Calculated properties

## SnSi5 (space group No. 119), +1.5% uniaxial strain along [001]
PET-OMAD-S (machine-learned potential) results
energy relative to the unstrained cell: 1.142 meV/atom
uniaxial stress, positive in tension: 1.152 GPa

## RbCO3 (space group No. 167), -1.2% biaxial strain in the (11-20) plane
r2SCAN+SOC results
energy relative to the unstrained cell: 0.373 meV/atom
mean in-plane stress, positive in tension: -0.254 GPa

## Pb4Cd2Se5Te (space group P-3m1)
DFT (PBEsol) results
lowest optical phonon at the zone centre (negative if imaginary): 28.77 cm⁻¹

## TaNbCuAl3 (space group No. 160), +2% uniaxial strain along [1-100]
PET-MAD-S 1.6 (machine-learned potential) results
energy relative to the unstrained cell: 4.791 meV/atom
uniaxial stress, positive in tension: 4.984 GPa

## iron antimonate (space group No. 65)
HISS results
largest spin moment on one atom: 4.274 μB

## Ga2O3 (space group R-3), at 9 GPa
DFT (r2SCAN) results
lattice constant a: 4.970 Å
lattice constant c: 13.54 Å
density: 6.447 g/cm³
mean distance to the nearest neighbour: 1.884 Å
shortest distance from Ga to its first shell of neighbours: 1.865 Å
longest distance from Ga to its first shell of neighbours: 1.963 Å
experimental value: Ga2O3 (α (corundum type), R-3c) at ambient pressure: density = 6.4762 g/cm³ (297 K, X-ray density)

## Pb4Se2STe (space group No. 8), +2% uniaxial strain along [001], other dimensions held
GFN1-xTB (tight binding) results
lowest optical phonon at the zone centre (negative if imaginary): 25.77 cm⁻¹

## In3Al3GaSbAs6 (space group Cm)
SevenNet-l3i5 (machine-learned potential) results
formation energy: -0.32 eV/atom

## Cs2KLaCl6 (space group No. 225)
DFT (r2SCAN) results
density: 2.882 g/cm³
mean distance to the nearest neighbour: 3.047 Å
lattice constant a: 11.48 Å
mean distance from the La site to its 6 nearest neighbours: 2.768 Å

## Cs2H6GeO6 (space group No. 148)
optPBE-vdW results
bulk modulus: 20 GPa

## lonsdaleite (carbon)
PET-OMAD-S (machine-learned potential) results
elastic Debye temperature: 2153 K
experimental value: C (diamond, Fd-3m): Debye temperature = 1860 K (approximate value)

## copper, +0.5% biaxial strain in the (110) plane
DFT (PBEsol) results
phonon-limited resistivity at 300 K: 1.7 μΩ cm
experimental value: unstrained Cu (Fm-3m): resistivity = 1.72 μΩ cm (bulk)

## Sc2InAl2GaN6 (space group No. 6)
SOGGA results
formation energy: -1.05 eV/atom

## Ba2NiHg (space group R3m)
PET-OMat-S (machine-learned potential) results
shear modulus (Hill average): 3.79 GPa
Young's modulus (Hill average): 10.68 GPa
elastic constant C11: 35.49 GPa
elastic constant C12: 23.27 GPa
elastic constant C13: 9.77 GPa
elastic constant C33: 24.71 GPa

## MgCN2 (space group P63/mmc), -3.6% uniaxial strain along [1-100]
SevenNet-l3i5 (machine-learned potential) results
energy relative to the unstrained cell: 4.687 meV/atom
uniaxial stress, positive in tension: -3.729 GPa

## Au2AgNiIn2 (space group No. 5)
DFT (PBEsol) results
lowest optical phonon at the zone centre (negative if imaginary): 29.27 cm⁻¹

## Fe4Pd5 (space group No. 139)
mBEEF results
calculated band gap: 0.00 eV

## KIrS2 (space group P3m1)
PET-OMat-S (machine-learned potential) results
lowest optical phonon at the zone centre (negative if imaginary): 86.39 cm⁻¹

## Co2Sn3Pb (space group Fmm2), at 8 GPa
DFT (r2SCAN) results
lowest optical phonon at the zone centre (negative if imaginary): 102.9 cm⁻¹

## In5GaN4As2 (space group No. 1)
DFT (PBEsol) results
volume: 18.0 Å³/atom

## NaTe (space group No. 55)
DFT (PBEsol) results
volume: 27.7 Å³/atom

## Hg2SiSe2S2 (space group No. 1)
hybrid DFT (HSE06) results
calculated band gap: 1.88 eV

## Pb3SnS2Se2 (space group No. 65), at 6 GPa
DFT (r2SCAN) results
lattice constant a: 8.285 Å
lattice constant b: 11.73 Å
lattice constant c: 4.138 Å
density: 7.947 g/cm³
mean distance to the nearest neighbour: 2.910 Å
shortest distance from Pb to its first shell of neighbours: 2.928 Å

## Cs2RbTlCl4 (space group No. 139)
r2SCAN+D3(BJ)-ATM results
formation energy: -2.00 eV/atom

## LaScAsTe (space group No. 160)
HISS results
volume: 26.9 Å³/atom

## BeCN2 (space group No. 119)
DFT (PBEsol) results
calculated band gap: 3.52 eV

## Ru2GaAl (space group P4/mmm), on the lattice of Co2GaAl
DFT (r2SCAN) results
resistivity times mean free path, ρλ (in the basal plane): 5.397 10⁻¹⁶ Ω m²
resistivity times mean free path, ρλ (along c): 5.435 10⁻¹⁶ Ω m²

## RhCu (space group No. 166)
PBEsol+DMFT results
largest lasting moment of a d shell in the paramagnet: 0.186 μB
largest instantaneous moment of a d shell: 1.252 μB
mass enhancement of the quasiparticles: 1.232

## La3O4Br (space group P4/mmm)
DFT (PBEsol) results
remark: doubtful
hole mass (harmonic mean over directions): 1.958 m_e

## LaAl2SiSn (space group P3m1)
DFT (LDA) results
formation energy: -0.36 eV/atom

## Ti2SnN (space group No. 166), on the lattice of Ti2GeN
DFT (r2SCAN) results
density of states within about 0.2 eV of the Fermi level: 0.758 states/eV per atom
mean Fermi velocity: 3.675 10⁵ m/s

## Al2TaC3 (space group No. 164), -2% biaxial strain in the (10-10) plane
WC results
calculated band gap: 0.00 eV